Simulation summary

| Crystal | System | Functional | Remark | Result |
|---|---|---|---|---|
| amorphous HfO2 with 6.7 OH per nm² | reaction [C4H9S]* + Y(MeCp)3 → MeCp* + [C4H9S]Y(MeCp)2 (Y(MeCp)3 = tris(methylcyclopentadienyl)yttrium) at a full inhibitor layer of butanethiol (bound by BuSH + OH* → C4H9S* + H2O; 3.3 per nm²), 1.19 nm² cell, gas at 10 Pa | transition-state theory on ωB97M-V//r2SCAN+rVV10 | not checked against measurements; crowded by its periodic images; from a constrained structure, not a true saddle; in the adsorbed product the ligand only bridges to the surface; one patch of a glass that a learned potential made; with estimated vibrations | common logarithm of the net per-site reaction rate in s⁻¹ at 150 °C, competition from other reactions ignored -7.2; common logarithm of the net per-site reaction rate in s⁻¹ at 250 °C, competition from other reactions ignored -5.0; common logarithm of the net per-site reaction rate in s⁻¹ at 350 °C, competition from other reactions ignored -4.1 |
| amorphous SiO2 with 4.1 OH per nm² | reaction O-[C10H23Si]* + Hf(NMe2)4 → O-Hf(NMe2)3* + [C10H23Si]NMe2 (Hf(NMe2)4 = tetrakis(dimethylamido)hafnium) at a full inhibitor layer of (dimethylamino)dimethyl(octyl)silane (bound by SiMe2(nOct)(NMe2) + H* → SiC10H23* + C2H7N; 2.8 per nm²), less one molecule per cell,, 1.45 nm² cell, gas at 10 Pa | transition-state theory on rev-vdW-DF2//r2SCAN+rVV10 | not checked against measurements; a higher saddle may lie on the way; an unconfirmed saddle; one patch of a glass that a learned potential made; other bonds change too; the reference layer relaxed to a lower form; the separated products may be too high; the slab has a lower form; with estimated vibrations | common logarithm of the net per-site reaction rate in s⁻¹ at 150 °C, competition from other reactions ignored -28.6; common logarithm of the net per-site reaction rate in s⁻¹ at 250 °C, competition from other reactions ignored -24.3; common logarithm of the net per-site reaction rate in s⁻¹ at 350 °C, competition from other reactions ignored -21.4 |
| clean (100)-oriented TiN surface | reaction Si2Cl6 → Si(SiCl3)Cl2* + Cl* at a full inhibitor layer of aniline (bound by aniline → C6H6N* + ½ H2; 4.5 per nm²), 1.78 nm² surface unit cell, gas-phase pressure of 10 Pa | transition-state theory on r2SCAN+rVV10 | not checked against measurements; from a constrained structure, not a true saddle; its electronic state is in doubt; the product can fall back, so it assumes a further step that takes 1 s; the top may be a constrained point on the way into the layer; with estimated vibrations | common logarithm of the net per-site reaction rate in s⁻¹ at 250 °C, competition from other reactions ignored -23.6; common logarithm of the net per-site reaction rate in s⁻¹ at 400 °C, competition from other reactions ignored -21.4; common logarithm of the net per-site reaction rate in s⁻¹ at 550 °C, competition from other reactions ignored -20.0 |
| bare Ru(0001) surface | reaction SiH2(NEt2)2 → SiH(NEt2)2* + H* (SiH2(NEt2)2 = bis(diethylamino)silane) at a full inhibitor layer of butanethiol (bound by BuSH → C4H9S* + ½ H2; 5.7 per nm²), 1.57 nm² surface unit cell, gas-phase pressure of 10 Pa | transition-state theory on r2SCAN+rVV10 | not checked against measurements; a surface atom is drawn up, over an unknown barrier; from a constrained structure, not a true saddle; the final products' energy is unknown; the inhibitors move aside, over an unknown barrier; with estimated vibrations | common logarithm of the net per-site reaction rate in s⁻¹ at 150 °C, competition from other reactions ignored -67.2; common logarithm of the net per-site reaction rate in s⁻¹ at 250 °C, competition from other reactions ignored -55.1; common logarithm of the net per-site reaction rate in s⁻¹ at 350 °C, competition from other reactions ignored -46.8 |
| bare Cu(111) surface | reaction Ru(EtCp)(dmpd) → Ru(dmpd)* + EtCp* (Ru(EtCp)(dmpd) = (2,4-dimethylpentadienyl)(ethylcyclopentadienyl)ruthenium) at a full inhibitor layer of aniline (bound by aniline → C6H6N* + ½ H2; 5.4 per nm²), 1.48 nm² surface unit cell, gas-phase pressure of 10 Pa | transition-state theory on optB88-vdW//r2SCAN+rVV10 | not checked against measurements; a surface atom is drawn up, over an unknown barrier; from a constrained structure, not a true saddle; the final products' energy is unknown; with estimated vibrations | common logarithm of the net per-site reaction rate in s⁻¹ at 150 °C, competition from other reactions ignored -29.0; common logarithm of the net per-site reaction rate in s⁻¹ at 250 °C, competition from other reactions ignored -23.7; common logarithm of the net per-site reaction rate in s⁻¹ at 350 °C, competition from other reactions ignored -20.1 |
| W(110), with half a layer of O in threefold hollows (2×1) | reaction Hf(NMe2)4 → C8H23HfN4* + H* (by C-H scission, on the surface's metal atoms; Hf(NMe2)4 = tetrakis(dimethylamido)hafnium) at a full inhibitor layer of aniline (bound by aniline → C6H6N* + ½ H2; 3.5 per nm²), less one molecule per cell,, 1.70 nm² cell, gas at 10 Pa | transition-state theory on rev-vdW-DF2//r2SCAN+rVV10 | not checked against measurements; a product has no bond to the surface, and might desorb; assumes that the H is carried off; with estimated vibrations | common logarithm of the net per-site reaction rate in s⁻¹ at 150 °C, competition from other reactions ignored -3.0; common logarithm of the net per-site reaction rate in s⁻¹ at 250 °C, competition from other reactions ignored -3.8; common logarithm of the net per-site reaction rate in s⁻¹ at 350 °C, competition from other reactions ignored -4.3 |